formula  symmetry  case  theory  remark  result
Hf4Rh3Zn  I4/mmm  (100) surface, 9.2 Å film  hybrid DFT (HSE06)  -  average DOS within approximately ±0.2 eV of the Fermi level 0.437 states/eV per atom
tetragonal Rh4Cr  I4/m, No. 87  (110) slab, 4.2 Å film  BLYP  doubtful: it includes the strain energy of another functional's geometry  γ_surf 1.88 J/m2
ferroelectric lithium niobate  R3c, No. 161  Br-on-O substitution, 1 in 24  r²SCAN+D3(BJ)  -  energy of substitution 5.02 eV
hexagonal Rh3Cr  P6_3/mmc, No. 194  (0001) slab, 8.4 Å film  DFT (PBEsol)  doubtful  magnetic moment per atom 0.12 μ_B/atom